alpha-WB (space group I41/amd, no. 141) / DFT (PBE) / D_calc: 15.42 g cm⁻³ / formation energy with respect to competing phases: -57 meV atom⁻¹ / E_coh: 7.69 eV per atom / density of states at the Fermi energy: 0.30 per eV per atom; vs measured: density 15730 kg/m³ (tetragonal), cohesive energy 7.73 eV per atom (tetragonal, atomization energy from thermochemical data at 298 K)
V8O7F2 (space group R-3m, no. 166) / r²SCAN+U+rVV10 / volume per atom: 10.3 A^3/atom
Li4MnF8 (space group P2) / r²SCAN+U / volume per atom: 10.8 A^3/atom
OsAl3 (space group P42/mnm) / DFT (PBE) / D_calc: 6.29 g cm⁻³ / formation energy with respect to competing phases: 48 meV atom⁻¹ / E_coh: 5.08 eV per atom